Computed values

Task: estimate the ωB97X-D3(BJ) result for gaseous MgCl(OEt)⁻ (doublet, anion of: chloro(ethoxo)magnesium).
Answer: zero-point vibrational energy (ZPVE) 1.911 eV

Task: estimate the RPBE on rescaled r2SCAN geometries result for P trapped at a vacancy of Cu in CuAl2 in I4/mcm (remark: not checked against measurements).
Answer: log₁₀(N_vac/N_host) for a trapped P fraction of 0.5 at T = 100 °C -15.4, log₁₀(N_vac/N_host) for a trapped P fraction of 0.5 at T = 400 °C -8.7 and log₁₀(N_vac/N_host) for a trapped P fraction of 0.5 at T = 800 °C -5.6

Q: What does r²SCAN give for the 11 O atoms (those within 4 Å of the defect) at an O vacancy (charge 0; the missing O was bonded to 2 Ga and 1 Zn; nearest metals Ga at 1.5 Å, Ga at 1.6 Å, Zn at 2.0 Å, Zn at 2.7 Å and Zn at 3.6 Å) in amorphous gallium zinc oxide with an atomic Ga:Zn ratio of 1:2 (remark: not checked against measurements; a learned potential made the glass)?
A: The mean O 1s ΔBE (initial state, same atoms, defective minus defect-free) is 0.03 eV.

Task: estimate the transition-state theory on RPBE with r2SCAN+rVV10's prefactor result for a single molybdenum adatom on copper (111) subjected to 3% in-plane biaxial compression (remark: not checked against measurements; only a scale, as the barrier is under 3 kT).
Answer: hopping rate per path in the easiest direction at 25 °C 6.7e+11 s⁻¹, hopping rate per path in the easiest direction at 100 °C 7.2e+11 s⁻¹, hopping rate per path in the easiest direction at 250 °C 7.9e+11 s⁻¹ and hopping rate per path in the easiest direction at 400 °C 8.3e+11 s⁻¹

Q: What does PBE0-D3(BJ) give for the gas-phase reaction Mo(Me-amd)3 + NH3 → Mo(NH2)(Me-amd)2 + HMe-amd (Me-amd: N,N'-dimethylacetamidinato)?
A: The magnitude of the imaginary frequency at the transition state is 917 cm^-1, the d(N-H) of the breaking bond in the transition state is 1.321 Å, the d(Mo-N) of the breaking bond in the transition state is 3.262 Å, the d_TS(N-H), forming bond is 1.239 Å and the d_TS(Mo-N), forming bond is 2.160 Å.

Task: estimate the r²SCAN result for an O atom (bonded to 2 In and 2 Ga; 3.89 Å from the defect) at an O vacancy holding one H (charge +1; as H on metal; the missing O was bonded to 2 In, 1 Ga and 1 Zn; nearest metals Ga at 1.7 Å, Zn at 2.0 Å, In at 2.6 Å, In at 2.9 Å and Ga at 3.2 Å) in low-density non-crystalline InGaZnO₄ (mass density 5.53 g/cm³) (remark: such values missed their lab check; a learned potential made the glass).
Answer: ¹⁷O QCC (C_Q) -2.55 MHz and η_Q 0.64

Q: What does PBE0-D3(BJ)//ωB97X-D3(BJ) give for ion-pair production in the gas phase (e + ScI₂(OH) → ScI(OH)⁺ + I⁻ + e) (remark: not checked against measurements)?
A: The thermochemical threshold at 0 K is 7.26 eV.

Q: What does r2SCAN+rVV10 give for a freestanding ZrO₂ membrane with (1̄11) faces and 6 cation layers, derived from the monoclinic P21/c polymorph (bare slab, 2 Al_Zr + 1 V_O per 44 Å² cell, Al in the topmost cation layer) (remark: this method missed its lab check; the doped film is only metastable with the dopants in the middle)?
A: The dopant segregation energy referenced to the central layers of the film (negative values favour segregation) is -0.672 eV per Al.

Q: What does rev-vdW-DF2 give for the reaction dmpd* + O* → CH3C(CH)CHC(CH2)CH3* + OH* on Ru(10-15) (dmpd: 2,4-dimethylpentadienyl) (remark: not checked against measurements)?
A: The surface reaction energy ΔE, each adsorbate in its own cell is 0.75 eV.

Task: estimate the r²SCAN result for a lithium substitutional on gallium in wurtzite GaN (minimum-energy configuration at every charge state) (remark: not checked against measurements).
Answer: minimum principal component of the elastic dipole tensor for q = 0 (positive = expansive) 0.1 eV, intermediate eigenvalue of the elastic dipole tensor in charge state 0 (positive for lattice expansion) 0.8 eV and elastic dipole tensor, max. principal value (q = 0, > 0 for expansion) 5.2 eV

Task: estimate the DD-PBE0 on HSE06 geometries result for an arsenic substitutional on oxygen in beta-Ga₂O₃ in C2/m (charge +2, spin 1/2, on the O site with 3 Ga at a mean 1.91 Å, about C1 symmetry, nucleus: As with 1 O at 1.83 Å and 2 Ga at 2.31 to 2.48 Å, part of the defect and with the most spin) (remark: this charge is never the stable one; the isotropic part lacks core polarization).
Answer: A_iso(⁷⁵As) 49.2 MHz and ⁷⁵As anisotropic HFCC (A∥ − A_iso)/2 241 MHz

Q: What does PBEsol on r2SCAN+rVV10 geometries give for a (001)-oriented rock-salt MgO/BeO superlattice (1/1 periodicity in cation planes, mechanically free, P21 space group, pseudocubic axes chosen so that a ≤ b) (remark: not checked against measurements; the rock-salt cell is probably only metastable)?
A: The average Born effective charge of Mg along the a axis is 2.00 e, the mean Born charge of magnesium in the b direction is 2.02 e, the Born effective charge along c averaged over all Mg ions is 1.94 e, the average Born effective charge of Be along the a axis is 1.84 e, the mean Born charge of beryllium in the b direction is 1.51 e and the Born effective charge along c averaged over all Be ions is 1.83 e.

Task: estimate the rev-vdW-DF2 result for Si on Hf's site in free-standing monolayer 1T-HfS2 (remark: a lower bound, as the guest's own compounds aren't counted; not checked against measurements).
Answer: E_f (q = 0, Hf-rich, μ_Si = μ(diamond-structure Si)) 3.94 eV and E_f (q = 0, S-rich, μ_Si = μ(diamond-structure Si)) -0.78 eV

Q: What does PBEsol on r2SCAN+rVV10 geometries give for anatase-phase TiO₂ ((100) film at +0.5% biaxial strain, space group Imma, the ideal anatase cell's axes) (remark: this method missed its lab check)?
A: The clamped-ion permittivity ε_∞,a is 6.93, the electronic dielectric constant ε_∞ along b is 6.82 and the high-frequency dielectric constant along c is 6.29.

Q: What does rev-vdW-DF2 on r2SCAN+rVV10 geometries give for one rhenium atom on free-standing graphene with a single carbon vacancy whose 3 rim atoms are replaced by nitrogen (remark: the same calculation in r2SCAN+rVV10 missed its lab check; a lower state that displaces an atom of the sheet isn't counted)?
A: The lowest-energy-site energy with respect to an adatom on the pristine monolayer is -4.62 eV.

Task: estimate the r²SCAN result for a Zn atom (bonded to 4 O; 3.83 Å from the defect) at an O vacancy (charge +2; the missing O was bonded to 2 In and 2 Zn; nearest metals Zn at 2.0 Å, Zn at 2.4 Å, In at 2.4 Å, In at 2.7 Å and Zn at 3.0 Å) in amorphous indium gallium zinc oxide with an atomic ratio of In:Ga:Zn = 5:1:6 (remark: such values missed their lab check; a learned potential made the glass).
Answer: ⁶⁷Zn NMR quadrupolar coupling parameter C_Q -16.5 MHz and η_Q 0.59

Q: What does detailed balance with unit sticking on r2SCAN+rVV10//rev-vdW-DF2 give for CH₃CH₂CH₂CH₃ adsorbed on Al-terminated γ-TiAl(110) (remark: the same calculation in rev-vdW-DF2 missed its lab check on binding energies; the slab's lower magnetic state isn't used)?
A: The lg(k_des/s⁻¹) at T = 200 °C is 12.4, the lg(k_des/s⁻¹) at T = 300 °C is 12.9 and the lg(k_des/s⁻¹) at T = 400 °C is 13.1.

Task: estimate the r2SCAN-D4//ωB97X-D3(BJ) result for dissociative electron ionisation of an isolated GeCl₃(OSiH₃) molecule into GeCl₃⁺, neutral SiH₃O and 2 outgoing electrons (remark: not checked against measurements).
Answer: thermochemical threshold at 0 K 12.64 eV

Task: estimate the HSE06 result for P-doped wurtzite Al₀.₆₇Sc₀.₃₃N (2.08% anion substitution) (unstressed, disorder represented by a single Al₃₂Sc₁₆PN₄₇ quasirandom cell).
Answer: c-axis longitudinal speed of sound under open-circuit conditions 8.85 km/s

Q: What does LAK on r2SCAN geometries give for an O atom (bonded to 3 In and 1 Ga; 3.24 Å from the defect) at interstitial H (charge -1; as H on metal; nearest metals In at 1.8 Å, In at 2.1 Å, In at 2.9 Å, In at 2.9 Å and In at 3.2 Å) in amorphous indium gallium zinc oxide with an atomic ratio of In:Ga:Zn = 10:1:1 (remark: such values missed their lab check; a learned potential made the glass; usually not the lowest form at this charge)?
A: The ¹⁷O QCC (C_Q) is 1.92 MHz.

Q: What does HISS give for a Si dangling bond (backed by three N) with added Cl near the interface of SiO2 on Si3N4 (6.8 Å into the amorphous Si3N4 from interface 1) (remark: one site in one model; a lower structure may be missing; the passivant doesn't stay bonded at the defect; the defect moves or rebonds away from this site; the same calculation in HSE06 missed its lab check)?
A: The thermodynamic transition level ε(+2/0) relative to the valence band maximum of amorphous Si₃N₄ is 1.01 eV.

Task: estimate the r2SCAN+rVV10 result for Si(110), with one H on each top Si atom, after replacing 9.6 H per nm² by Cl (1.25 nm² cell).
Answer: number of back bonds broken in the simulation cell 0.0

Task: estimate the r2SCAN+rVV10 result for a Cl atom (bonded to Hf) of intact adsorbed HfCl4 on bare α-Al2O3(0001) (coverage 0.73 per nm²) (remark: at best metastable, as a reacted form is lower).
Answer: r(Cl-Hf) 2.41 Å and height h above the top non-H atom of the adsorbate-free slab 2.7 Å

Task: estimate the rev-vdW-DF2//r2SCAN+rVV10 result for a neutral In atom on Al's site in AlN(112̄0) (clean surface) (simulation cell of area 1.07 nm²) (remark: r2SCAN+rVV10 missed its lab check).
Answer: segregation energy from the fifth atomic layer to the top atomic layer (negative if favourable) -0.82 eV, segregation energy from the fifth atomic layer to the second atomic layer (negative if favourable) -0.06 eV, segregation energy from the fifth atomic layer to the third atomic layer (negative if favourable) -0.10 eV and segregation energy from the fifth atomic layer to the fourth atomic layer (negative if favourable) 0.02 eV

Q: What does harmonic transition-state theory on rev-vdW-DF2 give for the elementary step CNH₂* → NH₂* + C* on TiN(100) with mixed N/Ti termination (remark: this method missed its lab check on barriers)?
A: The log10 k_f(200 °C) in s⁻¹ is 6.9, the log10 k_f(300 °C) in s⁻¹ is 8.1, the log10 k_f(400 °C) in s⁻¹ is 9.0 and the log10 of the reverse rate constant in s⁻¹ at 300 °C, per site at unit coverages is 6.8.

Task: estimate the r2SCAN+rVV10//rev-vdW-DF2 result for ZnF₂ on Mo(110) (remark: the same calculation in rev-vdW-DF2 missed its lab check on binding energies; an adsorbate has partly split; some starts fell apart, so it may be short-lived).
Answer: Gibbs adsorption energy within the harmonic approximation at 200 °C and 10 Pa -1.88 eV, Gibbs adsorption energy within the harmonic approximation at 300 °C and 10 Pa -1.66 eV and Gibbs adsorption energy within the harmonic approximation at 400 °C and 10 Pa -1.44 eV

Q: What does HSE06 give for O on N's site next to Si on Al's site in wurtzite AlN in P63mc (in its lowest form at each charge) (remark: not checked against measurements)?
A: The relaxation volume in charge state -1 with the Fermi level at the valence band maximum is 3.2 Å^3, the relaxation volume of the defect with charge -1, electron chemical potential at the CBM is -3.8 Å^3, the strain derivative of the defect formation energy, dE_f/dε, for biaxial tension in the (001) plane, q = -1, E_F at the VBM is -111 meV/%, the minimum ∂E_form/∂ε over orientations, uniaxial tension along [100] with lateral relaxation, charge state -1, Fermi level at E_v is -59 meV/% and the formation energy change per unit tensile strain under [100] uniaxial stress, highest value over orientations, q = -1, E_F at the valence band maximum is 0 meV/%.

Task: estimate the r²SCAN result for O vacancy in the vicinity of the a-SiO₂/a-Al₂O₃ interface (3-coordinated site (all Al) in amorphous Al₂O₃, 4.4 Å away from interface 1) (remark: one site in one model; shallow levels aren't counted; a lower structure may be missing).
Answer: stable charge state at the VBM of amorphous Al₂O₃ 2 e and charge state of lowest formation energy at the conduction band minimum of amorphous Al₂O₃ 0.00 e

Task: estimate the transition-state theory on optB88-vdW//r2SCAN+rVV10 result for the reaction Mo(cht)(CO)3 → Mo(cht)(CO)2* + CO (Mo(cht)(CO)3 = tricarbonyl(cycloheptatriene)molybdenum) on amorphous SiO₂ surface bearing 4.1 OH groups per nm² (supercell area 1.45 nm², p_gas = 10 Pa) (remark: not checked against measurements; one patch of a glass that a learned potential made; the slab has a lower form).
Answer: decadic logarithm of the rate constant for release of the gaseous product from the surface in s⁻¹ at 250 °C 12.7

Task: estimate the PBEsol result for Oᵢ migration in zinc-blende InP in F4̄3m (path: the lowest for long-range travel, charge 0) (remark: the same calculation in r2SCAN missed its lab check).
Answer: lowest eigenvalue of the saddle-point elastic dipole tensor relative to the orientation-averaged ground state (positive for lattice expansion) -2.7 eV, intermediate principal component of the activation elastic dipole, saddle point minus orientation-averaged ground state (positive if it expands the crystal) -2.1 eV and maximum eigenvalue of the elastic dipole difference P_saddle − ⟨P_gs⟩, with ⟨ ⟩ the average over orientations (positive = expansive) 0.7 eV

Task: estimate the LAK on r2SCAN geometries result for an O atom (bonded to 2 In and 1 Ga; 3.30 Å from the defect) at an O vacancy (charge 0; the missing O was bonded to 1 In and 2 Ga; nearest metals Ga at 1.6 Å, In at 2.2 Å, Ga at 3.1 Å, Ga at 3.7 Å and In at 3.8 Å) in amorphous indium gallium oxide with an atomic In:Ga ratio of 1:1 (remark: such values missed their lab check; a learned potential made the glass).
Answer: ¹⁷O QCC (C_Q) 4.47 MHz

Task: estimate the r2SCAN-D4//ωB97X-D3(BJ) result for the splitting of a free SnOF₂ molecule into neutral SnF₂ and O fragments (remark: not checked against measurements).
Answer: bond dissociation energy D_0 2.09 eV